DFT results

At the HSE06 ΔSCF on r2SCAN+rVV10 geometries level, a surface Zr atom (bonded to 6 O, and to As of the adsorbate; 1.1 Å below the adsorbate-free surface's top heavy atom) beside intact adsorbed AsH3 on clean m-ZrO2(-111) (0.75 nm⁻² coverage) (remark: its lab check passed, but had no case like this; less sure for a transition metal in a compound) shows a binding energy offset of the zirconium 3d5/2 photoemission peak from the substrate's own peak of 0.13 eV.